First-principles data

With PBEsol, we obtain for Ta randomly substituted for Ti in TiSi₂ (Fddd, no. 70) (c = 11.9/100 per lattice site, or 36% relative to Ti sites only) a shortest distance from Ta to the nearest Ta of 3.17 Å, a shortest distance from Ta to the nearest Ti of 3.18 Å, a shortest distance from Ta to the nearest Si of 2.56 Å, a shortest distance from Ti to the nearest Ti of 3.18 Å, a shortest distance from Ti to the nearest Si of 2.52 Å and a shortest distance from Si to the nearest Si of 2.48 Å.